First-principles data

Compound  Case  Method  Computed band gap [eV]
cubic rubidium selenide  at 2 GPa  DFT (r2SCAN)  2.38